Computed values

[DD-PBE0 on HSE06 geometries] elemental silicon-I, selenium-sulfur pair (Se_Si–S_Si), charge +1, spin 1/2, about C3v symmetry, nucleus: Si with 4 Si at 2.35 to 2.36 Å, 4.62 Å from the atom with the most spin, mean of 3 alike (remark: probably depends on the cell's size; sensitive to the k-mesh; the isotropic part lacks core polarization): isotropic ²⁹Si hyperfine coupling a = -12.8 MHz, axial ²⁹Si hyperfine coupling b (A∥ = a + 2b) = -0.36 MHz
[DD-PBE0 on HSE06 geometries] 4H-SiC (P63mc), B on Si's site next to interstitial F, 4H polytype, charge -1, spin 1/2, on the quasi-cubic site of Si, about C1 symmetry, nucleus: Si with 4 C at 1.83 to 1.91 Å, 1.83 Å from the atom with the most spin (remark: this charge is never the stable one; the isotropic part lacks core polarization): isotropic ²⁹Si hyperfine coupling a = -28.1 MHz, axial ²⁹Si hyperfine coupling b (A∥ = a + 2b) = -0.96 MHz